Compound	System	Method	T_N (fit to magnetic configurations) [K]	observed
rocksalt nickel(II) oxide	transition: Néel	r2SCAN+U fit to orders, Monte Carlo	328	Néel temperature = 530 K (rock salt, approximate)